First-principles data

DFT (r2SCAN) gives LaNiGe2Si (I4mm) a mean atomic volume of 18.1 Å3/atom.
vdW-DF-cx predicts that vacancy-ordered double perovskite rubidium hexachlorotellurate(IV) (Fm-3m) has an enthalpy of formation of -1.46 eV/atom. Experimentally, it has a formation enthalpy of -1237 kJ/mol (single crystal, 298 K).
r2SCAN+rVV10 gives rhombohedral In2ONCl (R-3m) a ρ_calc of 5.86 g/cm^3, a decomposition energy ΔE_d (compound minus competing phases) of 55 meV atom⁻¹ and an energy of cohesion of 3.88 eV/atom.
DFT (r2SCAN) gives AcPaC2 (R-3m) an enthalpy of formation of -0.21 eV/atom.